With r2SCAN, we obtain for Na5Pb (C2/m) a volumetric mass density of 2.84 g/cm^3, an energy relative to the most stable decomposition products of 40 meV per atom, a cohesive energy (E_coh) of 1.50 eV/atom and an electronic DOS g(EF) of 0.39 per eV per atom.
Calculations on β-NaGaO2 with HSE06 yield a theoretical energy gap of 4.7 eV.
With r2SCAN, we obtain for HgBeTe2 (I-42d) a κph,a (300 K, r2SCAN BTE) of 1.70 W/(m K), a r2SCAN lattice thermal conductivity κL in the b direction at room temperature from the phonon Boltzmann equation of 1.70 W/(m K), a κph ∥ c (300 K, BTE, r2SCAN) of 1.53 W/(m K), a cutoff MFP giving half of the total lattice thermal conductivity at room temperature by the BTE with the r2SCAN meta-GGA of 122.8 nm, an isotopically pure average lattice thermal conductivity at room temperature (r2SCAN, BTE) of 1.65 W/(m K) and a fractional four-phonon contribution to the inverse lifetime of heat-carrying phonons at room temperature from Boltzmann transport theory at the r2SCAN level of 23.6 %.
Calculations on Zn(OH)Cl (P63mc) with HSE06+D3 yield a theoretical direct band gap of 4.45 eV, a volumetric mass density of 3.98 g/cm^3 and an energy relative to the most stable decomposition products of 29 meV per atom.
In the lab, As2SeS2 (amorphous) shows an optical gap of 2.1 eV. With HSE06, we obtain for As2SeS2 (P21/c) a theoretical energy gap of 1.8 eV.
With r2SCAN, we obtain for alpha-Ta2C(0001) (P-3m1) a γ_surf of 3.1 J/m^2.
Calculations on spinel Sn3N4 (temperature: 300) with HSE06 yield a BTE-predicted c-direction phonon thermal conductivity κph at room temperature in HSE06 of 45.16 W/(m K).
With r2SCAN, we obtain for Ag3SbS4 (Pmn21) a volume per atom of 24 Å^3/atom.
Calculations on Ba2MgReO6 (Fm-3m) with r2SCAN yield a ΔHf of -2.7 eV/atom.
Calculations on MnZrO3 (R3c) with r2SCAN+U (remark: without LO-TO splitting) yield a highest Γ-point phonon frequency of 735 cm-1.
Calculations on C15 HfW2 (Fd-3m) (pair: Hf W) with a learned potential yield a lowest two-atom swap energy from a machine-learned potential (MLIP-relaxed cells, no DFT relaxation) of 2.37 eV and an energy above the parent crystal of the most favorable other chemical ordering, from a machine-learning interatomic potential in cells optimized by it and not by DFT (smallest cells, or any if clearly below the parent) of 350 meV per atom.
With r2SCAN, we obtain for La3Ta2N6 (I4/mmm) a ρph(300 K) along the most conductive axis of 34.20 μΩ cm.
Calculations on Zr2CS MAX phase (P63/mmc) with r2SCAN yield an unscreened plasma frequency ωp from the r²SCAN functional of 3.27 eV, an electrical resistivity of a square nanowire 8 nm wide at room temperature (r2SCAN) of 37.1 μΩ cm, a phonon contribution to the resistivity at 77 K (Ziman formula, r2SCAN meta-GGA) of 1.31 μΩ cm, a r2SCAN Drude scattering time τ at room temperature of 28.6 fs, a phonon-limited (1/ρ)(dρ/dT) at room temperature from r2SCAN of 0.435 % per K and a ρ_max/ρ_min over crystal directions of 2.08.
With Boltzmann equation in r2SCAN+U, we obtain for alpha-Cu(IO3)2 (remark: without scattering by spins) a ratio of maximum to minimum directional lattice thermal conductivity at room temperature from the Boltzmann transport equation with r2SCAN+U of 1.83, a κ_lat along the lowest-conductivity axis (T = 300 K, BTE, r²SCAN+U) of 1.18 W/(m K), an average lattice thermal conductivity at room temperature from the Boltzmann transport equation with r2SCAN+U of 1.60 W/(m K) and an average lattice thermal conductivity at room temperature for a grain size of 50 nm (r2SCAN+U) of 1.2 W/(m K).
Calculations on CaCd7O8(0001) (P-6m2) with r2SCAN yield a γ_surf of 0.7 J/m^2.
Calculations on the (101) surface of RbIn3O5 (Pnma) with r2SCAN yield a γ_surf of 0.7 J/m^2.
Calculations on Fe3Pd4 (C2/m) with r2SCAN yield an average interband ε2 from 800 to 2500 nm of 42.0, an average 700–1350 nm optical absorption per particle volume for a small spherical nanoparticle in water of 4.4 μm² per μm³ and an average 400–700 nm optical absorption per particle volume for a small spherical nanoparticle in water of 14.7 μm² per μm³.
Experimentally, Na3AlAs2 (Ibam) has a density of 2.8 g/cm³ (orthorhombic, calculated from lattice parameters, X-ray). With r2SCAN+rVV10, we obtain for Na3AlAs2 (Ibam) a volumetric mass density of 2.88 g/cm^3, an energy relative to the most stable decomposition products of -40 meV per atom and a cohesive energy (E_coh) of 2.86 eV/atom.
Calculations on Bi2Ge2S5(0001) (P-3m1) with r2SCAN+rVV10 yield a valence band maximum below the vacuum level of 5.9 eV.
Calculations on Mn5Fe (Cmmm) with r2SCAN yield a net magnetic moment μ of 0.0 μB/atom.
With r2SCAN+U, we obtain for Fe(SO4)F (C2/c) (remark: without scattering by spins) a BTE-calculated LTC along the a axis at room temperature using r2SCAN+U of 5.31 W/(m K), a κ_lat,b (300 K, BTE, r²SCAN+U) of 1.98 W/(m K), a phonon thermal conductivity in the c direction at room temperature from the BTE with r2SCAN+U force constants of 4.46 W/(m K), a lattice thermal conductivity along the most conductive direction at room temperature (BTE, r2SCAN+U) of 5.33 W/(m K) and an average κL at room temperature without isotope scattering (r2SCAN+U, phonon BTE) of 3.87 W/(m K).
Calculations on tetragonal AgGaS2 with r2SCAN, without spin-orbit coupling, averaged at 300 K, over all directions yield a ⟨mh*⟩ of 1.01 mₑ.
Calculations on Tb2O2Te (I4/mmm) with Meep, on r2SCAN with the gap of HSE06 yield a wire grid polarizer contrast ratio at 248 nm of 44.8 dB and a transmission of the wire grid at 248 nm of 39 %.
With r2SCAN, for the best-conducting or the mean polarisation, we obtain for HfTaRe (Imma) (remark: above a zero of ε1 at 0.64 eV that is too damped to count) a lowest plasmon energy ħω_p (highest-conductivity or averaged polarization) of 21.67 eV.
Calculations on Ti4V3(11-20) (R-3m) with PBEsol yield a WF of 4.5 eV.
With the Bethe-Salpeter equation (on r2SCAN's bands), we obtain for GeAs2O5 (Pnma) a lowest singlet exciton binding energy from the Bethe–Salpeter equation of 0.415 eV, an exciton singlet–triplet splitting of 277.3 meV and an energy difference ΔE between the first non-dark singlet state and the lowest singlet state of 171 meV.
With r2SCAN, we obtain for V7Rh (Im-3m) a volume per atom of 13 Å^3/atom.
With r2SCAN, quasi-harmonic to first order, we obtain for BaRh5P2 (Immm) an αV/3 at room temperature (r2SCAN) of 10.8 ppm/°C, a mean linear CTE (300–1000 K, r2SCAN) of 11.3 ppm/°C, a thermodynamic Gruneisen parameter γth at room temperature from the r2SCAN meta-GGA of 1.93 and a (∂P/∂T)_V at room temperature (r2SCAN) of 4.56 MPa/K.
With Meep, on r2SCAN, we obtain for Tm5URu6 (Immm) a contrast for dense lines and spaces on the mask of 93.9 % and a mask-induced best-focus difference between two pitches of 8.3 nm.
With r2SCAN, harmonic, we obtain for ScMgGa2 (P4/mmm) a r2SCAN maximum zone-center phonon frequency without the nonanalytic correction of 305 cm-1, a wavenumber of the largest imaginary mode at the r²SCAN level (written as negative, 0 if absent) of -32 cm-1, a lowest zone-centre optical mode frequency calculated with r2SCAN (negative if imaginary) of 110 cm-1, a maximum phonon energy ħω_max (r²SCAN) of 310 cm-1 and a minimum r2SCAN phonon frequency at cell-doubling zone-boundary points (negative if imaginary) of -32 cm-1.
Calculations on KSrNb2O6F (Ima2) with r2SCAN yield a bulk modulus of 111 GPa.
Calculations on Cs2Te3 (Cmc21) with r2SCAN, of the electrons alone, at long wavelengths yield an optical birefringence of 1.215 and an index of refraction of 2.737.